| crystal | space group | method | maximum on-site magnetic moment [μB] | net magnetization [T] | abs((N_↑ − N_↓)/(N_↑ + N_↓)) at E_F [%] | min(E_non-FM) − E_FM [meV per magnetic atom] |
|---|---|---|---|---|---|---|
| Sr₃Mn₂ZnP₄ | #156 | r²SCAN+rVV10 | 3.93 | 0.00 | 95 | -332 |